First-principles data

With r2SCAN, we obtain for GaTiVO6 (space group P4_2nm) a magnitude of C_Q(Ti) of 7.90 MHz, a maximum titanium nuclear quadrupole resonance (NQR) frequency of 1.63 MHz, a V-site V_zz of 2.45 ×10²¹ V/m², an EFG asymmetry (V) of 0.60, a magnitude of C_Q(V) of 3.09 MHz and a maximum vanadium nuclear quadrupole resonance (NQR) frequency of 0.636 MHz. With r2SCAN, we obtain for CuIrF6 (space group C2/c) a rigidity modulus of 21.2 GPa, a Young's modulus E of 55.3 GPa, a Poisson's coefficient ν of 0.31, a crystal density of 6.36 g/cm³, a hydrostatic bulk modulus of 46.0 GPa and a universal anisotropic index of 1.5. With r2SCAN, we obtain for LiPdCd (space group P3m1) a ρ × λ (worst axis) of 12.4 ×10⁻¹⁶ Ω m². With r2SCAN, we obtain for KYNb6F18 (space group R3) a computed smallest direct gap of 1.65 eV. With r2SCAN+rVV10, we obtain for Ge2S3I2 (space group P-3) an occupied I 5p band center relative to the valence band maximum of -1.31 eV. With r2SCAN+rVV10, we obtain for LaYAsS (space group R3m) a magnitude of C_Q(S) of 1.94 MHz and a maximum sulfur nuclear quadrupole resonance (NQR) frequency of 0.972 MHz. Calculations on RbIn2NpI6 (space group R3) with r2SCAN+U yield a net magnetic moment μ of 0.40 μB per atom. Calculations on Rb2HgAuCl6 (space group C2/m) with r2SCAN+rVV10 yield an E_hull of 38 meV per atom, a cohesive energy (E_coh) of 2.74 eV per atom, a crystal density of 4.48 g/cm³ and a formation enthalpy with spin-orbit coupling of -1.326 eV per atom. Calculations on Y8AsP3Te4 (space group R-3m) with r2SCAN+rVV10 yield a V/N of 25.9 Å3/atom. With r2SCAN, we obtain for Ba3Al3Si2 (space group Cmcm) a reflectance dip wavelength of 450 nm and a reflectivity at the dip wavelength of 41 %. Calculations on InZr3N2 (space group P6_3/mmc) with HSE06 yield a computed SOC-corrected band gap of 0.00 eV. Calculations on manganese(II) arsenate (Mn3(AsO4)2) (space group P2_1/c) with r2SCAN+U yield an onset of opposite-spin states below the top of the valence band of 0.40 eV and a CBM offset between the two spin channels of 0.22 eV. Calculations on Sc2ZrIr9 (space group P4/mmm) with r2SCAN yield a number of electrons in occupied 3d states per Sc atom of 2.0, an occupied Sc 3d band centre relative to E_F of -2.78 eV, a number of electrons in occupied 4d states per Zr atom of 3.1, an occupied Zr 4d band centre relative to E_F of -3.34 eV, a number of electrons in occupied 5d states per Ir atom of 7.9 and an occupied Ir 5d band centre relative to E_F of -2.97 eV. With r2SCAN, we obtain for Ta3WIr4 (space group Pmmm) a 450 nm reflectance of 56 %, a 550 nm reflectance of 49 %, a 633 nm reflectance of 45 % and a 650 nm reflectance of 44 %. Calculations on Ba2PtInO6 (space group Fm-3m) with r2SCAN yield a mean Pt spin moment together with the spin it induces in its surroundings of 0.99 Bohr magnetons. Calculations on Sc6Ag5Au (space group Cmmm) with r2SCAN yield a formation enthalpy of -0.37 eV per atom. With r2SCAN+rVV10, we obtain for Cs2KHgCl5 (space group Cmc21) a K-site V_zz of 1.70 ×10²¹ V/m², an EFG asymmetry (K) of 0.61, a magnitude of C_Q(K) of 2.48 MHz and a maximum potassium nuclear quadrupole resonance (NQR) frequency of 1.31 MHz. Calculations on Ni3TeO8 (space group P2) with r2SCAN+U yield a compression modulus of 175 GPa. Calculations on antifluorite Li5FeO4 with HSE06 yield a computed smallest direct gap of 4.54 eV. With r2SCAN+rVV10, we obtain for Y6GeAs2Te3 (space group C2/m) a plasma energy ħω_p of 3.72 eV, a Fermi velocity v_F (rms) of 6.70 ×10⁵ m/s, a product of electrical resistivity ρ and carrier mean free path λ of 24.9 ×10⁻¹⁶ Ω m², an ω_p,min of 3.10 eV, a maximum Drude plasma frequency of 4.07 eV and a ρ_0λ along the best axis of 20.8 ×10⁻¹⁶ Ω m². Calculations on Sr3AlSb3 (space group Cmce) with r2SCAN+rVV10 yield an energy offset between the first and second valence bands of 0.00 eV. Calculations on Sc12InAl3 (space group P4/mmm) with r2SCAN yield a minimum scandium–aluminum bond distance d_min of 3.13 angstrom, a first-neighbor distance r(Sc–Sc) of 3.13 angstrom and a minimum scandium–indium bond distance d_min of 3.16 angstrom. With r2SCAN, we obtain for NaCu4S4 (space group P-3m1) an elastic stiffness constant C11 of 140 GPa, an elastic stiffness constant C12 of 78.5 GPa, an elastic stiffness constant C13 of 19.5 GPa, an elastic stiffness constant C33 of 105 GPa, an elastic stiffness constant C44 of 12.0 GPa and an elastic stiffness constant C14 of -6.3 GPa. Calculations on CaPd2Ag3 (space group P6/mmm) with r2SCAN yield a Ca 3d projected DOS at the Fermi level (states/eV per Ca atom) of 0.19, a Pd 4d projected DOS at the Fermi level (states/eV per Pd atom) of 0.17 and an Ag 4d projected DOS at the Fermi level (states/eV per Ag atom) of 0.044. Calculations on La3Si2O8F (space group C2/c) with r2SCAN yield an elastic stiffness constant C46 of 1.5 GPa. With r2SCAN, we obtain for PdAsS (space group Pmn2_1) a mean Pd Bader volume of 16.7 Å3, a mean As Bader volume of 18.3 Å3 and a mean S Bader volume of 20.4 Å3. Calculations on La3Zn3Al (space group C2/m) with r2SCAN yield a Re ε_r at 633 nm wavelength of -4.8 and an imaginary part of the dielectric function at 633 nm of 22. With r2SCAN+rVV10, we obtain for aleksite (PbBi2Te2S2) an electron density-of-states effective mass of 0.14 m_0, an effective density of states for electrons at T = 300 K of 1.4e+18 per cm³, a CB1–CB2 separation of 0.86 eV, a hole eff. mass of 0.25 m_0, a valence band DOS mass of 0.23 m_0 and an effective valence band density of states (300 K) of 2.7e+18 per cm³. Calculations on MgNi4Au (space group F-43m) with r2SCAN yield an ε_2 at 3 eV excluding the intraband (Drude) term of 13 and an ε_2 at 5 eV excluding the intraband (Drude) term of 3.9. With r2SCAN, we obtain for AGGS (AgGaGeS4) (space group I-4) a mean Ag Bader volume of 21.6 Å3, a mean Ga Bader volume of 12.7 Å3, a mean Ge Bader volume of 12.9 Å3 and a mean S Bader volume of 28.0 Å3. With r2SCAN, we obtain for TlSrVO4 (space group P212121) an electron density-of-states effective mass of 4.7 m_0, an effective density of states for electrons at T = 300 K of 2.5e+20 per cm³, a CB1–CB2 separation of 0.00 eV, a hole eff. mass of 1.8 m_0, a valence band DOS mass of 3.6 m_0 and an effective valence band density of states (300 K) of 1.7e+20 per cm³. With r2SCAN, we obtain for Ti2Nb6Sn (space group C2/m) a compression modulus of 152 GPa.